Q: What does r2SCAN give for the BNiTa(210) surface (Pnma) (no spin)?
A: The work function Φ is 4.62 eV.

Q: What does PBEsol give for the (130) surface of Ti3P (Cmcm)?
A: The work function Φ is 4.10 eV.

Task: estimate the r2SCAN result for the InPdSn(101) surface (Fmmm).
Answer: work function Φ 4.34 eV

Task: estimate the PBEsol result for the CoSiTa(210) surface (Pnma) (no spin).
Answer: work function Φ 4.72 eV

Q: What does r2SCAN give for the T2-B2SiTa5(100) surface?
A: The work function Φ is 3.64 eV.

Q: What does r2SCAN give for the BW(100) surface (Fm-3m)?
A: The work function Φ is 4.76 eV.

Q: What does r2SCAN give for the Ni2Ta3Th(21-30) surface (P6/mmm) (no spin)?
A: The work function Φ is 3.68 eV.

Task: estimate the r2SCAN result for the SiW3Zr2(310) surface (P4332).
Answer: work function Φ 3.76 eV

Q: What does r2SCAN give for the (115) surface of Er2Ta3Ir15 (P4/mmm)?
A: The work function Φ is 4.74 eV.